Calculated properties

compound  space group  method  remark  energy relative to the composition-weighted average of ScN and ScP in their Fm-3m forms [meV/atom]
Sc<sub>2</sub>PN  P4/mmm, no. 123  WC  doubtful: it includes the strain energy of another functional's geometry  407.7